Calculated properties

InBaP (P4/nmm, No. 129) / HSE06 hybrid DFT / density of states within about 0.4 eV of the Fermi level: 0.192 states/eV per atom
InGaSSe (P3m1), sheet, 2 layers / HSE06+D3 / electron effective mass: 0.19 electron masses